Computed values

Formula & Symmetry & Case & Functional & Remark & Result \\
\hline
Al & Fm3̄m & unsupported 1.13-nm-thick nanosheet with (110) faces, made, 8 atomic layers, 300 K, current along [001] & PBEsol on rescaled r2SCAN geometries & not checked against measurements & ballistic conductance per width (Fermi level shifted by -0.2 eV) 18.6 G₀/nm; ballistic conductance per width (Fermi level shifted by -0.1 eV) 19.2 G₀/nm; ballistic conductance per width (Fermi level shifted by +0.1 eV) 18.7 G₀/nm; ballistic conductance per width (Fermi level shifted by +0.2 eV) 18.2 G₀/nm \\
NiSi₂ & Fm3̄m & unsupported 1.24-nm-thick nanosheet with (111) faces, made, 12 atomic layers, both faces Si-terminated and cut 0.78 Å above the next Ni layer, with 8 H atoms/nm² adsorbed in an ordered layer on the top face, 300 K, current along [10-1] & RPBE on rescaled r2SCAN geometries & not checked against measurements & ballistic conductance per width 7.96 G₀/nm; ballistic conductance per cross-sectional area 0.488 ×10¹⁵ S/m²; ratio to the bulk's ballistic conductance per area 0.819; ratio to the bulk's conductivity (at the same constant relaxation time) 0.706; ratio to the clean film's ballistic conductance (along the same crystal direction) 0.904 \\
IrAl & Pm3̄m & unsupported 1.12-nm-thick nanosheet with (111) faces, made, 13 atomic layers, both faces Al-terminated, 300 K, current along [10-1] & RPBE on rescaled r2SCAN geometries & not checked against measurements & ballistic conductance per width (Fermi level shifted by -0.2 eV) 9.52 G₀/nm; ballistic conductance per width (Fermi level shifted by -0.1 eV) 8.89 G₀/nm; ballistic conductance per width (Fermi level shifted by +0.1 eV) 7.20 G₀/nm; ballistic conductance per width (Fermi level shifted by +0.2 eV) 6.67 G₀/nm \\
PtSi & Pnma & unsupported 1.08-nm-thick nanosheet with (010) faces, made, 6 atomic layers, 300 K, current along [001] & RPBE on rescaled r2SCAN geometries & not checked against measurements & ballistic conductance per width (Fermi level shifted by -0.2 eV) 3.42 G₀/nm; ballistic conductance per width (Fermi level shifted by -0.1 eV) 4.45 G₀/nm; ballistic conductance per width (Fermi level shifted by +0.1 eV) 4.87 G₀/nm; ballistic conductance per width (Fermi level shifted by +0.2 eV) 4.92 G₀/nm \\
NiAl & Pm-3m & free-standing 1.21 nm thick (110) film, 6 atomic layers, with 8.6 H atoms/nm² adsorbed in an ordered layer on the top face, 300 K, current along [001] & r²SCAN & not checked against measurements & ballistic conductance per width (Fermi level shifted by -0.2 eV) 12.7 G₀/nm; ballistic conductance per width (Fermi level shifted by -0.1 eV) 11.9 G₀/nm; ballistic conductance per width (Fermi level shifted by +0.1 eV) 12.1 G₀/nm; ballistic conductance per width (Fermi level shifted by +0.2 eV) 11.5 G₀/nm \\
Ta & Im3̄m & unsupported 1.17-nm-thick nanosheet with (110) faces, made, 5 atomic layers, with 6.5 N atoms/nm² adsorbed in an ordered layer on the top face, 300 K, current along [1-1-1] & PBEsol on rescaled r2SCAN geometries & not checked against measurements & ballistic conductance per width 15.4 G₀/nm; ballistic conductance per cross-sectional area 1.03 ×10¹⁵ S/m²; ratio to the bulk's ballistic conductance per area 0.571; ratio to the bulk's conductivity (at the same constant relaxation time) 0.331; ratio to the clean film's ballistic conductance (along the same crystal direction) 0.771 \\
RuAl & Pm3̄m & unsupported 0.75-nm-thick nanosheet with (100) faces, made, 5 atomic layers, both faces Al-terminated, 300 K, current along [011] & PBEsol + non-self-consistent spin-orbit coupling on rescaled r2SCAN geometries & not checked against measurements & ballistic conductance per width (Fermi level shifted by -0.2 eV) 6.02 G₀/nm; ballistic conductance per width (Fermi level shifted by -0.1 eV) 5.30 G₀/nm; ballistic conductance per width (Fermi level shifted by +0.1 eV) 4.29 G₀/nm; ballistic conductance per width (Fermi level shifted by +0.2 eV) 4.04 G₀/nm \\
Mo2N & I41/amd & free-standing 0.43 nm thick (100) film, 2 atomic layers, 300 K, current along [010] & PBEsol on rescaled r2SCAN geometries & not checked against measurements & ballistic conductance per width (Fermi level shifted by -0.2 eV) 5.09 G₀/nm; ballistic conductance per width (Fermi level shifted by -0.1 eV) 6.72 G₀/nm; ballistic conductance per width (Fermi level shifted by +0.1 eV) 5.71 G₀/nm; ballistic conductance per width (Fermi level shifted by +0.2 eV) 5.43 G₀/nm \\
NiSi & Pnma & free-standing 1.17 nm thick (010) film, 7 atomic layers, with 3.5 F atoms/nm² adsorbed in an ordered layer on the top face, 300 K, current along [100] & RPBE on rescaled r2SCAN geometries & not checked against measurements & ballistic conductance per width (Fermi level shifted by -0.2 eV) 6.91 G₀/nm; ballistic conductance per width (Fermi level shifted by -0.1 eV) 7.52 G₀/nm; ballistic conductance per width (Fermi level shifted by +0.1 eV) 8.80 G₀/nm; ballistic conductance per width (Fermi level shifted by +0.2 eV) 8.29 G₀/nm \\
TiAl & P4/mmm & unsupported 0.23-nm-thick nanosheet with (111) faces, made, indices of the four-atom cell, 1 atomic layer, 300 K, current along [11-2] & r²SCAN & not checked against measurements; magnetic here, unlike the bulk, perhaps spuriously & ballistic conductance per width 1.78 G₀/nm; ballistic conductance per cross-sectional area 0.597 ×10¹⁵ S/m²; ratio to the bulk's ballistic conductance per area 0.751; ratio to the bulk's conductivity (at the same constant relaxation time) 0.777; share of the ballistic conductance in the majority spin channel 73 % \\
Cu & Fm-3m & free-standing 1.45 nm thick (111) film, 7 atomic layers, 300 K, current along [10-1] & RPBE on rescaled r2SCAN geometries & not checked against measurements & ballistic conductance per width (Fermi level shifted by -0.2 eV) 21.1 G₀/nm; ballistic conductance per width (Fermi level shifted by -0.1 eV) 21.5 G₀/nm; ballistic conductance per width (Fermi level shifted by +0.1 eV) 22.2 G₀/nm; ballistic conductance per width (Fermi level shifted by +0.2 eV) 22.2 G₀/nm \\
W & Im3̄m & unsupported 0.45-nm-thick nanosheet with (110) faces, made, 2 atomic layers, 300 K, current along [1-1-1] & RPBE on rescaled r2SCAN geometries & not checked against measurements & ballistic conductance per width 8.41 G₀/nm; ballistic conductance per cross-sectional area 1.44 ×10¹⁵ S/m²; ratio to the bulk's ballistic conductance per area 1.67; ratio to the bulk's conductivity (at the same constant relaxation time) 1.25 \\
MoP & P-6m2 & free-standing 1.12 nm thick (10-10) film, 8 atomic layers, unlike faces with the top one P-terminated, with 9.7 Cl atoms/nm² adsorbed in an ordered layer on the top face, 300 K, current along [0001] & r²SCAN & not checked against measurements; the adsorbed atoms are so close that they probably repel and overlap & ballistic conductance per width (Fermi level shifted by -0.2 eV) 9.47 G₀/nm; ballistic conductance per width (Fermi level shifted by -0.1 eV) 7.16 G₀/nm; ballistic conductance per width (Fermi level shifted by +0.1 eV) 7.31 G₀/nm; ballistic conductance per width (Fermi level shifted by +0.2 eV) 7.79 G₀/nm \\
WSi2 & I4/mmm & free-standing 0.68 nm thick (110) film, 3 atomic layers, with 5.6 F atoms/nm² adsorbed in an ordered layer on the top face, 300 K, current along [1-1-1] & r²SCAN & not checked against measurements; magnetic here, unlike the bulk, perhaps spuriously & ballistic conductance per width 4.10 G₀/nm; ballistic conductance per cross-sectional area 0.466 ×10¹⁵ S/m²; ratio to the bulk's ballistic conductance per area 3.06; ratio to the bulk's conductivity (at the same constant relaxation time) 1.55; share of the ballistic conductance in the majority spin channel 51 %; ratio to the clean film's ballistic conductance (along the same crystal direction) 0.579 \\
RhAl & Pm3̄m & unsupported 1.12-nm-thick nanosheet with (111) faces, made, 13 atomic layers, both faces Al-terminated, 300 K, current along [10-1] & PBEsol + non-self-consistent spin-orbit coupling on rescaled r2SCAN geometries & not checked against measurements & ballistic conductance per width 8.25 G₀/nm; ballistic conductance per cross-sectional area 0.573 ×10¹⁵ S/m²; ratio to the bulk's ballistic conductance per area 1.36; ratio to the bulk's conductivity (at the same constant relaxation time) 0.923 \\
MoSi₂ & I4/mmm & unsupported 1.13-nm-thick nanosheet with (110) faces, made, 5 atomic layers, 300 K, current along [1-1-1] & PBEsol on rescaled r2SCAN geometries & not checked against measurements & ballistic conductance per width 4.99 G₀/nm; ballistic conductance per cross-sectional area 0.342 ×10¹⁵ S/m²; ratio to the bulk's ballistic conductance per area 2.20; ratio to the bulk's conductivity (at the same constant relaxation time) 1.47 \\